Computed values

Crystal, Case, Theory, Remark, ΔE relative to the polar Pca2_1 film [meV per formula unit]
"La:ZrO2 in the antipolar Pbca phase, 6.25 cation% La, with compensating V_O on 1.56% of O sites", "lattice-matched to the polar phase's (111) plane under +1% biaxial strain, own minimum-energy orientation, cation disorder from a single Zr30La2O63 SQS", r2SCAN, not checked against measurements, -2.3